Formula, Space group, Method, Calculated smallest direct gap [eV]
sodium orthotantalate (Na3TaO4), I-43m, HSE, 6.40
Cs2SnTeSe2, C2/m, HSE, 2.51